DFT results

Calculations on MnH2 in I4/mmm (at 15 GPa) with DFT-PBEsol (remark: not the ground state) yield a lattice parameter a of 2.754 Å, a c lattice constant of 3.898 Å, a mass density of 6.398 g/cc, a mean nearest-neighbour distance of 1.687 Å, a shortest H–X distance (X in the first shell) of 1.687 Å and a longest H bond length in the first coordination shell of 1.687 Å.